formula & symmetry & theory & result \\
\hline
bismuth selenide (Bi$_{2}$Se$_{3}$) & P2$_{1}$/m, no. 11 & r2SCAN+rVV10 & Bi root mean square displacement (1D RMSD) at 0 K 0.038 Å; Se root mean square displacement (1D RMSD) at 0 K 0.046 Å \\
Cu2CdGeTeSe3 & Cm & r2SCAN+rVV10 & Cu root mean square displacement (1D RMSD) at 0 K 0.054 Å; Cd root mean square displacement (1D RMSD) at 0 K 0.047 Å; Ge root mean square displacement (1D RMSD) at 0 K 0.042 Å; Te root mean square displacement (1D RMSD) at 0 K 0.040 Å; Se root mean square displacement (1D RMSD) at 0 K 0.044 Å \\
Cd$_{2}$ZnO$_{3}$ & Imm2, no. 44 & r²SCAN & Cd root mean square displacement (1D RMSD) at 0 K 0.043 Å; Zn root mean square displacement (1D RMSD) at 0 K 0.045 Å; O root mean square displacement (1D RMSD) at 0 K 0.058 Å \\
Mg5Te4S & I-4m2 & r2SCAN+rVV10 & Mg root mean square displacement (1D RMSD) at 0 K 0.063 Å; Te root mean square displacement (1D RMSD) at 0 K 0.045 Å; S root mean square displacement (1D RMSD) at 0 K 0.057 Å \\
HIO3 & P212121 & r2SCAN+rVV10 & H root mean square displacement (1D RMSD) at 0 K 0.136 Å; I root mean square displacement (1D RMSD) at 0 K 0.036 Å; O root mean square displacement (1D RMSD) at 0 K 0.065 Å \\
CrP$_{2}$Se$_{6}$ & R3, no. 146 & r2SCAN+rVV10 & Cr root mean square displacement (1D RMSD) at 0 K 0.046 Å; P root mean square displacement (1D RMSD) at 0 K 0.048 Å; Se root mean square displacement (1D RMSD) at 0 K 0.047 Å \\
Mn$_{2}$FeGaO$_{6}$ & P1, no. 1 & r2SCAN+U & Mn root mean square displacement (1D RMSD) at 0 K 0.037 Å; Fe root mean square displacement (1D RMSD) at 0 K 0.039 Å; Ga root mean square displacement (1D RMSD) at 0 K 0.037 Å; O root mean square displacement (1D RMSD) at 0 K 0.054 Å \\
Ba$_{2}$YGaTe$_{5}$ & Cmc2$_{1}$, no. 36 & r2SCAN+rVV10 & Ba root mean square displacement (1D RMSD) at 0 K 0.042 Å; Y root mean square displacement (1D RMSD) at 0 K 0.043 Å; Ga root mean square displacement (1D RMSD) at 0 K 0.048 Å; Te root mean square displacement (1D RMSD) at 0 K 0.042 Å \\
AgZnPS$_{4}$ & I$\bar{4}$, no. 82 & r²SCAN & Ag root mean square displacement (1D RMSD) at 0 K 0.053 Å; Zn root mean square displacement (1D RMSD) at 0 K 0.050 Å; P root mean square displacement (1D RMSD) at 0 K 0.047 Å; S root mean square displacement (1D RMSD) at 0 K 0.055 Å \\
EuIrSi$_{3}$ & I4mm, no. 107 & r²SCAN & Eu root mean square displacement (1D RMSD) at 0 K 0.034 Å; Ir root mean square displacement (1D RMSD) at 0 K 0.028 Å; Si root mean square displacement (1D RMSD) at 0 K 0.051 Å \\
Ga3PSe3 & Pmn21 & r²SCAN & Ga root mean square displacement (1D RMSD) at 0 K 0.044 Å; P root mean square displacement (1D RMSD) at 0 K 0.047 Å; Se root mean square displacement (1D RMSD) at 0 K 0.044 Å \\
Li7NbO6 & R3 & r²SCAN & Li root mean square displacement (1D RMSD) at 0 K 0.081 Å; Nb root mean square displacement (1D RMSD) at 0 K 0.033 Å; O root mean square displacement (1D RMSD) at 0 K 0.056 Å \\
Mg$_{2}$CdTe$_{3}$ & Cc, no. 9 & r2SCAN+rVV10 & Mg root mean square displacement (1D RMSD) at 0 K 0.064 Å; Cd root mean square displacement (1D RMSD) at 0 K 0.049 Å; Te root mean square displacement (1D RMSD) at 0 K 0.044 Å \\
In2TeS2 & I41md & r2SCAN+rVV10 & In root mean square displacement (1D RMSD) at 0 K 0.045 Å; Te root mean square displacement (1D RMSD) at 0 K 0.051 Å; S root mean square displacement (1D RMSD) at 0 K 0.055 Å \\
Mg2ScMoO6 & P1 & r2SCAN+U & Mg root mean square displacement (1D RMSD) at 0 K 0.050 Å; Sc root mean square displacement (1D RMSD) at 0 K 0.040 Å; Mo root mean square displacement (1D RMSD) at 0 K 0.031 Å; O root mean square displacement (1D RMSD) at 0 K 0.054 Å \\
AgHg$_{2}$BS$_{4}$ & Pmn2$_{1}$, no. 31 & r²SCAN & Ag root mean square displacement (1D RMSD) at 0 K 0.056 Å; Hg root mean square displacement (1D RMSD) at 0 K 0.047 Å; B root mean square displacement (1D RMSD) at 0 K 0.060 Å; S root mean square displacement (1D RMSD) at 0 K 0.052 Å \\